Computed values

At the rev-vdW-DF2//r2SCAN+rVV10 level, bis(cyclopentadienyl)cobalt adsorbed on a full inhibitor layer of (dimethylamino)trimethylsilane (bound by SiMe3(NMe2) → SiC5H14N* + ½ H2; 1.9 per nm²), less one molecule per cell, on bare Ru(0001) slab (simulation cell cross-section 1.57 nm²) (remark: not checked against measurements) shows an energy change on adsorption of the intact molecule (negative if bound) of -1.35 eV.

At the r2SCAN+rVV10 level, HfCl4 adsorbed on a full inhibitor layer of FC6H4NH2 (bound by FC6H4NH2 → C6H5NF* + ½ H2; 2.7 per nm²) on bare W(110) slab (simulation cell cross-section 1.48 nm²) (remark: not checked against measurements) shows an energy change on adsorption of the intact molecule (negative if bound) of -0.68 eV.

According to transition-state theory on rev-vdW-DF2//r2SCAN+rVV10, the reaction N-H* + HfCp(NMe2)3 → N-Hf(NMe2)3* + CpH (HfCp(NMe2)3 = (cyclopentadienyl)tris(dimethylamido)hafnium) on TiN(111):NH (one NH in each N site of the next layer to grow) (cell footprint 0.93 nm², gas pressure set to 10 Pa) (remark: this method missed its lab check on sticking probabilities; crowded by its periodic images; with estimated vibrations) has a lg(r<sub>net</sub> / s⁻¹) per site, competing pathways excluded, T = 150 °C of -23.0, a lg(r<sub>net</sub> / s⁻¹) per site, competing pathways excluded, T = 250 °C of -19.6, a lg(r<sub>net</sub> / s⁻¹) per site, competing pathways excluded, T = 350 °C of -17.4 and a lg(r<sub>net</sub> / s⁻¹) per site, competing pathways excluded, T = 450 °C of -15.7.

According to transition-state theory on ωB97M-V//r2SCAN+rVV10, the reaction O-H* + InMe3 → O-InMe2* + CH4 (InMe3 = trimethylindium) at a full inhibitor layer of aniline (bound by aniline + OH* → C6H6N* + H2O; 4.2 per nm²), less one molecule per cell, on OH-terminated amorphous HfO<sub>2</sub> (6.7 OH nm⁻²) (cell footprint 1.19 nm², gas pressure set to 10 Pa) (remark: not checked against measurements; one patch of a glass that a learned potential made; with estimated vibrations) has an Arrhenius parameter E<sub>a</sub> for the rate constant from the adsorbed state at 250 °C of 0.42 eV, a lg(k/s⁻¹) for the reaction starting from the adsorbed state, 250 °C of 5.6, a log10 of the back-reaction rate constant in s⁻¹ at 250 °C of -6.8, an activation energy from the local Arrhenius slope for gaseous product desorption at 250 °C of 0.11 eV, a log10 of the desorption rate constant of the gaseous product in s⁻¹ at 250 °C of 11.9 and a log10 of the reactive uptake coefficient at 250 °C of -3.4.

At the transition-state theory on HSE06-D3(BJ)//r2SCAN+rVV10 level, the reaction O-H* + Ru(EtCp)(dmpd) → O-Ru(dmpd)* + EtCpH (Ru(EtCp)(dmpd) = (2,4-dimethylpentadienyl)(ethylcyclopentadienyl)ruthenium) on model SiOCH: methylated a-SiO<sub>2</sub>, 2.8 Si-CH<sub>3</sub> nm⁻², 1.4 OH nm⁻² (cell footprint 1.45 nm², gas pressure set to 10 Pa) (remark: r2SCAN+rVV10 missed its lab check on sticking probabilities; one patch of a glass that a learned potential made; the slab may have a lower form) shows a lg(k/s⁻¹) for the reaction starting from the adsorbed state, 250 °C of -6.3.

According to transition-state theory on optB88-vdW//r2SCAN+rVV10, tetrakis(dimethylamido)hafnium adsorbed on a full inhibitor layer of (dimethylamino)trimethylsilane (bound by SiMe3(NMe2) → SiC5H14N* + H*; 2.7 per nm²), less one molecule per cell, on bare CoSi2(111), ending in a Si-Co-Si trilayer (1.10 nm² cell) (remark: not checked against measurements; with estimated vibrations) has a k<sub>B</sub> T² d ln k<sub>des</sub>/dT for molecular desorption at 250 °C of 1.41 eV, a log10 of the molecular desorption rate constant in s⁻¹ at 150 °C of 2.2, a log10 of the molecular desorption rate constant in s⁻¹ at 250 °C of 5.5 and a log10 of the molecular desorption rate constant in s⁻¹ at 350 °C of 7.7.

According to transition-state theory on optB88-vdW//r2SCAN+rVV10, the reaction AlCl3 → AlCl* + Cl* + Cl* at a full inhibitor layer of (dimethylamino)trimethylsilane (bound by SiMe3(NMe2) → SiC5H14N* + ½ H2; 2.0 per nm²) on bare Mo(110) slab (cell footprint 1.54 nm², gas pressure set to 10 Pa) (remark: not checked against measurements; a higher saddle may lie on the way; the inhibitors move aside, over an unknown barrier; with estimated vibrations) has a lg(k/s⁻¹) for the reaction starting from the adsorbed state, 250 °C of 12.2.

According to optB88-vdW//r2SCAN+rVV10, SiCl4 adsorbed on Ge(100)-(2×1), with one H on each dimer atom (1.28 nm² cell) (remark: not checked against measurements) has an energy change on adsorption of the intact molecule (negative if bound) of -0.43 eV.

According to transition-state theory on optB88-vdW//r2SCAN+rVV10, the reaction C4H7O2* → C4H7O* + O* at a full inhibitor layer of butanoic acid (bound by nPrCOOH → C4H7O2* + ½ H2; 6.1 per nm²) on bare Cu(111) slab (simulation cell cross-section 1.48 nm²) (remark: r2SCAN+rVV10 missed its lab check on layers' densities and losses; with estimated vibrations) has a 250 °C rate constant in the forward direction, as log10(k/s⁻¹) of -7.6.

According to r2SCAN+rVV10, the reaction N-H* + Hf(NMe2)4 → N-Hf(NMe2)3* + HNMe2 (Hf(NMe2)4 = tetrakis(dimethylamido)hafnium) at a full inhibitor layer of 1,2-ethanedithiol (bound by ethanedithiol + NH2* → C2H5S2* + NH3; 3.4 per nm²) on amorphous Si<sub>3</sub>N<sub>4</sub> with 4.3×10¹⁴ cm⁻² NH<sub>2</sub> and 4.3×10¹⁴ cm⁻² NH (simulation cell cross-section 1.16 nm²) (remark: not checked against measurements; an unconfirmed saddle; its edge-sharing tetrahedra may be unusually reactive; one patch of a glass that a learned potential made; the reference layer relaxed to a lower form; the slab has a lower form) has a ΔE‡ relative to the separated reactants of 1.28 eV, an energy barrier with respect to the adsorbed state of 2.10 eV and a change in transition-state energy on inhibition, inhibited minus uninhibited, most favourable site on each surface of 2.19 eV.